First-principles data

IrNiCuAl, (110) film, about 8 Å thick, with Ga for the outermost Al by HSE06 hybrid DFT -> work function 4.85 eV
TmTl, slab model of the (110) surface, about 11 Å thick, with Hg for the outermost Tl by HSE12s -> net magnetic moment 0.89 μB/atom